First-principles data

r2SCAN+rVV10 run on Cl1 H3 Li1 P1 (P2_1/m, #11) finished: magnetization M = 0.0 Bohr magnetons per atom